| Compound | System | Theory | Remark | C<sub>Q</sub>(⁹⁵Mo) [MHz] |
|---|---|---|---|---|
| m-hafnium oxide | Mo substituting for Hf, charge -1, spin 3/2, about C1 symmetry, nucleus: Mo with 6 O at 2.02 to 2.24 Å, part of the defect and with the most spin | PBEsol on HSE06 geometries | not checked against measurements | -0.73 |